Simulation summary

Q: What does r2SCAN give for La₂B₃Br (P6̄m2)?
A: The unit-cell edge length a is 7.856 Å and the unit-cell parameter c is 8.554 Å.

Q: What does LDA give for polar orthorhombic (Pca21) ZrO2 with Gd on 6.25% of the cation sites and Nb on 6.25% of the cation sites (stress-free, one quasi-random Zr28Gd2Nb2O64 cell) (remark: not checked against measurements)?
A: The cell parameter a is 5.221 Å, the b lattice parameter is 5.030 Å and the c lattice parameter is 5.044 Å.

Q: What does HSE06 give for Hf₀.₅Zr₀.₅O₂:Al (Pca2₁, 18.8% cation-site substitution, 4.69% of O sites vacant for charge balance) (stress-free, Hf₁₃Zr₁₃Al₆O₆₁ SQS supercell, one configuration) (remark: not checked against measurements)?
A: The cell parameter a is 5.197 Å, the b lattice parameter is 4.980 Å and the c lattice parameter is 5.078 Å.

Q: What does PBEsol give for rutile-structured TiO₂ with Sc-for-Ti and F-for-O substitutions (2 and 2, respectively, per 8-f.u. supercell) (lowest-energy configuration found, relaxed to zero stress, space group P1, parent rutile axes with a ≤ b) (remark: not checked against measurements)?
A: The lattice parameter along the a axis is 4.648 Å, the b-axis lattice constant is 4.650 Å, the unit cell parameter c is 3.018 Å, the formula-unit volume is 32.61 Å³ and the largest cell-angle deviation Δθ_max from 90° is 0.3 deg.